Computed values

When Mo₃Hf₂N₅ (#166) is calculated with LAK, the theoretical band gap is 0.00 eV.